{"formula": "C12H12O4", "sg": "C2/m", "xc": "HSE06+D3(BJ)", "calculated min. direct gap [eV]": 6.119}
{"formula": "francium potassium scandium chloride Fr2KScCl6", "sg": "Fm-3m", "xc": "LDA", "calculated min. direct gap [eV]": 3.910}